rev-vdW-DF2 predicts that ZrCl4 adsorbed on bare Ni(111) (coverage 1.20 per nm², intact) has a shortest bond length between an Zr atom of the adsorbate and an Ni atom of the surface of 2.27 Å.
vdW-DF2 predicts that ZrCl₄ adsorbed on the clean NiAl(110) surface (adsorbed as the whole molecule, 1.08 per square nanometre) has a shortest bond length between an Zr atom of the adsorbate and an Ni atom of the surface of 2.56 Å.